{"compound": "InGaZnO4 (amorphous, low density, 5.53 g/cm³)", "system": "O atom (bonded to 2 In and 1 Ga; 2.67 Å from the defect) at an O vacancy holding one H (charge -1; as H on metal; the missing O was bonded to 1 In, 1 Ga and 2 Zn; nearest metals Ga at 1.9 Å, Zn at 2.0 Å, In at 2.2 Å, Zn at 2.7 Å and Ga at 3.5 Å)", "method": "r²SCAN", "remark": "not checked against measurements; a learned potential made the glass; it may ionize in a larger cell; metals trap two of the electrons, and in HSE06 such forms are almost never as stable as charge +1; without the cell's charged background, about 0.2 eV higher per unit of positive charge; with the core hole its sign may differ", "initial-state chemical shift of the O 1s binding energy from its mean in the defect-free film [eV]": 0.15, "change in the atom's initial-state O 1s binding energy on introducing the defect [eV]": -0.02}